Calculations on CuNi₃In₂ (space group P-6m2, hexagonal) (+0.5% biaxial strain in the (0001) plane) with SevenNet-l3i5 (machine-learned potential) yield a volume of 16.1 Å³/atom.